DFT results

## amorphous SiO$_{2}$ slab with 4.1 Si-bound CH$_{3}$ groups per nm² of surface, etch step (*O)3Si(CH3) + HF(g) + H2O(g) → (*O)2SiF(CH3) + *OH + H2O(g) (HF breaking the Si-O back bond, with H2O as the proton's relay), at the Si that starts bonded to O at 1.62, O at 1.64, O at 1.67 and C at 1.85 Å, whose 1.62 Å bond breaks, 1.45 nm² cell
rev-vdW-DF2//r²SCAN+rVV10 results
remark: not checked against measurements; a better way to the gas may need less; may include the release of crowding strain; one patch of a glass that a learned potential made; one site of one small amorphous model
E$_{des}$ of the gaseous product: 0.52 eV